Simulation summary

Calculations on TiAuIn2 in P4/mmm with HSE06 (remark: without LO-TO splitting) yield a highest-frequency Γ mode without LO–TO splitting of 230 cm^-1.

Calculations on ordered In0.75Ga0.25P0.75As0.25 in Amm2 (ε_biax = +1% in the (001) plane) with HSE06 (remark: without LO-TO splitting) yield a highest-frequency Γ mode without LO–TO splitting of 336 cm^-1.

With PBEsol, we obtain for CaPb2SnTe4 in P2/m (+2.4% uniaxial strain along [001], other dimensions held) (remark: without LO-TO splitting) a highest-frequency Γ mode without LO–TO splitting of 167 cm^-1.

Calculations on Hf3C2N in P-3m1 (shear strain of +1.8% between the [0001] and [1-100] directions) with PBEsol yield a density of electronic states g(E) within roughly 0.2 eV on either side of the Fermi level of 0.160 states/eV per atom, a strain energy per atom of 2.505 meV per atom and a tangential stress of 3.784 GPa.

With PET-MAD-S 1.6 (machine-learned potential), we obtain for ZnBe4SSe4 in I-4m2 a formation energy from the elements of -0.96 eV/atom.

Calculations on HfIrPdIn in F-43m with rSCAN yield an atomic volume of 17.3 Å³ per atom.

Calculations on NaCd2GaSe3S in Cm with r2SCAN yield an average ε∞ of 5.471 and a static refractive index n(0) averaged over directions of 2.339.

Calculations on CdZn2S2Se in C222 with PBEsol (remark: doubtful: two programs disagree under PBEsol) yield a static relative permittivity of 19.3.

Calculations on Al5GaSn in P4/mmm with PET-OMAD-S (machine-learned potential) yield a Voigt–Reuss–Hill shear modulus of 10.12 GPa, an aggregate Young's modulus Y (VRH) of 28.84 GPa, a stiffness matrix element C11 of 77.48 GPa, a stiffness matrix element C12 of 66.36 GPa, a stiffness matrix element C13 of 51.05 GPa and a stiffness matrix element C33 of 83.50 GPa.

With PBEsol, we obtain for TaMoSSe3 in P3m1 a density of electronic states g(E) within roughly 0.2 eV on either side of the Fermi level of 0.429 states/eV per atom.

Calculations on TaMoRu3Pt3 in P-6m2 with PBEsol yield a formation energy from the elements of -0.36 eV/atom.

Calculations on MgZn2SeTe2 in Imm2 (shear strain of +4.5% between the [100] and [010] directions) with r2SCAN+D3(BJ)-ATM+SOC yield a calculated bandgap energy of 1.99 eV.

With HSE06, we obtain for HfZr2Au in P4/mmm a Debye temperature (elastic) of 269.6 K.

With LDA, we obtain for ZrNbSn in I4/mmm a density of electronic states g(E) within roughly 0.2 eV on either side of the Fermi level of 0.550 states/eV per atom.

Calculations on Hf2TaSe3Te3 in P3m1 (-4.5% biaxial strain in the (0001) plane, other dimensions held) with r2SCAN yield a calculated bandgap energy of 0.00 eV.

With HSE06, we obtain for BeAlB in F-43m an atomic volume of 10.1 Å³ per atom.

With LDA, we obtain for CoAgTe4 in P2/m an atomic volume of 24.0 Å³ per atom.

Calculations on Rb2AgRhH6 in P-3m1 with PBEsol yield a calculated bandgap energy of 2.19 eV.

With r2SCAN, we obtain for Sr3Al2As4 in C2/c (remark: without LO-TO splitting) a highest-frequency Γ mode without LO–TO splitting of 346 cm^-1.

Calculations on ordered Cd0.5Zn0.5S0.25Se0.75 in P3m1 with HSE06 yield a calculated minimum vertical band gap of 1.888 eV.

Calculations on Ag4CdN2 in R-3m with rMS-RPBEl yield a density of electronic states g(E) within roughly 0.2 eV on either side of the Fermi level of 0.302 states/eV per atom.

With r2SCAN, we obtain for Cu2GeTe3 in Imm2 (uniaxial strain ε = -1.5% along [001]) a longest Ge bond length in the first coordination shell of 2.708 Å and a mean strain normal to the load axis of 0.572 %.

With r2SCAN, we obtain for MgGa2Te4 in P-42m a formation energy from the elements of -0.58 eV/atom.

With PBEsol, we obtain for MoAgPt in I4mm a stiffness matrix element C13 of 158.6 GPa, a stiffness matrix element C33 of 287.6 GPa, a stiffness matrix element C44 of 100.8 GPa, a direction-averaged Drude plasma frequency of 5.573 eV, an in-plane Drude plasma frequency of 5.992 eV and a ρ × λ (directional average) of 9.840 10⁻¹⁶ Ω m².